Crystal & Symmetry & System & Functional & Remark & Result \\
\hline
Mg$_{3}$Cu$_{6}$AlGa$_{2}$ & No. 12 & - & optPBE-vdW & - & average volume per atom 15 Å³ per atom \\
Ga3Al4Sb7 & I-4m2 & - & mTASK & - & effective mass of electrons 0.13 mₑ \\
NbNi$_{6}$Si & No. 187 & - & DFT (PBEsol) & - & heat of formation -0.3 eV per atom \\
Sn$_{2}$O$_{3}$ & No. 14 & (001)-plane biaxial strain: -2.25%, cell clamped out of plane & r2SCAN meta-GGA & - & calculated smallest direct gap 1.781 eV \\
HgGa$_{4}$As$_{4}$Se & No. 160 & - & r2SCAN meta-GGA & doubtful & mean phonon thermal conductivity κ$_{ph}$ at a temperature of 300 K 4.494 W/(m K); c-axis lattice thermal conductivity at room temperature 1.453 W/(m K); mean phonon thermal conductivity κ$_{ph}$ at room temperature, excluding phonon-isotope scattering 4.566 W/(m K) \\
KErS2 & R-3m & - & DFT (PBEsol) & not the ground state & magnetic moment 0.7 μ_B/atom \\
cubic BaF$_{2}$ & No. 225 & biaxial ε$_{∥}$ = -3%, (001) plane & PET-OMAD-S (machine-learned potential) & - & E(ε) − E(0) 9.974 meV atom⁻¹; average in-plane stress (σ$_{xx}$ + σ$_{yy}$)/2 (tensile > 0) -2.783 GPa \\
RbLiTeF6 & P312 & - & PET-MAD-S 1.6 (machine-learned potential) & - & average volume per atom 18 Å³ per atom \\